{"formula": "PdSr2O3", "sg": "Immm, no. 71", "xc": "HSE06 hybrid DFT", "calculated minimum direct energy gap [eV]": 2.29}
{"formula": "Al4RhCeSi2", "sg": "P4/mmm, no. 123", "xc": "r2SCAN meta-GGA", "remark": "the magnetic order is undecided", "magnetic moment per atom [μB per atom]": 0.12}
{"formula": "calcium metaborate", "sg": "Pbcn, no. 60", "measured": "density = 2.7 g/cm³ (orthorhombic)", "xc": "r2SCAN meta-GGA", "crystal density [g/cm³]": 2.72, "decomposition energy (negative if stable) [meV atom⁻¹]": 17, "cohesive energy Ec [eV per atom]": 6.58}
{"formula": "Ag8Cd3Ge4WTe12Se4", "sg": "Cm, no. 8", "case": "(100) surface plane", "xc": "r²SCAN+rVV10", "γ_surf [J/m2]": 0.35}
{"formula": "Ga3CuHf3", "sg": "Cmcm, no. 63", "case": "(010) surface plane", "xc": "r2SCAN meta-GGA", "γ_surf [J/m2]": 1.89}
{"formula": "Ba2YBiO6", "sg": "R-3", "xc": "r2SCAN meta-GGA", "formation energy [eV per atom]": -2.67}
{"formula": "ordered CaTa0.125Nb0.875O4", "sg": "P1, no. 1", "xc": "r2SCAN meta-GGA", "mean atomic volume [Å³/atom]": 14.1}
{"formula": "thorium germanate", "sg": "I41/a, no. 88", "xc": "r²SCAN (on a learned potential's structures, which DFT didn't relax again where its forces were small, with any size correction from that potential's own relaxations)", "lowest energy barrier for long-range migration of interstitial Cu [eV]": 0.537}
{"formula": "chalcopyrite CuBS2", "xc": "HSE06+D3", "mean atomic volume [Å³/atom]": 13.7}
{"formula": "Co5Fe2", "sg": "C2/m, no. 12", "case": "(401) surface plane", "xc": "r2SCAN meta-GGA", "vacuum work function [eV]": 4.84}
{"formula": "BiSc3S6", "sg": "Pnma", "xc": "r²SCAN+rVV10", "crystal density [g/cm³]": 4.06, "cohesive energy Ec [eV per atom]": 5.10}
{"formula": "La3AlO6", "sg": "Cmc21", "xc": "HSE06 hybrid DFT", "calculated minimum direct energy gap [eV]": 5.85, "calculated Eg (with SOC) [eV]": 5.79}
{"formula": "Sc3NaTe4", "sg": "I4/mmm, no. 139", "case": "(100) surface plane", "xc": "r2SCAN meta-GGA", "non-dissociative NH3 adsorption energy with the r2SCAN functional [eV]": -1.06}
{"formula": "natisite-type TiNa2GeO5", "xc": "HSE06 hybrid DFT", "calculated minimum direct energy gap [eV]": 5.51, "calculated Eg (with SOC) [eV]": 5.33}
{"formula": "ZrHfSb", "sg": "Cmce, no. 64", "case": "spin-paired calculation", "xc": "r2SCAN meta-GGA", "crystal density [g/cm³]": 9.70, "cohesive energy Ec [eV per atom]": 5.52, "density of states at the Fermi level [per eV per atom]": 0.557}
{"formula": "Pd5Rh6", "sg": "P-1, no. 2", "xc": "r2SCAN meta-GGA", "remark": "the magnetic order is undecided", "largest site-resolved magnetic moment [μ_B]": 0.42, "saturation magnetic polarisation Js [T]": 0.21, "Fermi-level spin polarization magnitude [%]": 14, "FM stabilisation energy against the most favourable competing order [meV per magnetic atom]": 1}